First-principles data

We ran PET-OMAD-S (machine-learned potential) on ZnHg3Se2Te2 in Cmm2 and found that its energy of formation is -0.24 eV per atom. We ran rev-vdW-DF2 on IrSbS in Pca2_1 (remark: doubtful: it includes the strain energy of another functional's geometry) and found that its energy of formation is -0.43 eV per atom. We ran r2SCAN meta-GGA on Hf4NiAl in I422 and found that its energy of formation is -0.26 eV per atom. When Nb2SO3 in Pm is calculated with TM (remark: doubtful: it includes the strain energy of another functional's geometry), the energy of formation is -2.01 eV per atom.